DFT (PBEsol) run on α-cristobalite SiO2(101) with 4.9 single silanols per nm², band of the O-H stretch of weakly hydrogen-bonded OH bonded to Si (the higher in wavenumber of 2 such; 3 modes per cell) at the reacting site before the step O-H* + MoCl5 → O-MoCl4* + HCl, 1.6 nm² cell (remark: not checked against measurements; rough, from few k-points) finished: in-plane infrared intensity Ix + Iy per cell = 1200 km/mol